Q: What does r²SCAN give for amorphous InGaZnO$_{4}$ with one O atom replaced by F (O site with Zn–O = 1.97 Å and In–O = 2.06, 2.20, 2.21 Å before defect formation) (remark: a learned potential made the glass; not checked against measurements; one site in one model)?
A: The reaction energy for filling the oxygen vacancy with ½F$_{2}$ (charge state 0 → +1, Fermi level at the CBM, negative if favorable) is -4.00 eV and the reaction energy for filling the oxygen vacancy with ½F$_{2}$ (charge state +2 → +1, Fermi level at the CBM, negative if favorable) is -3.84 eV.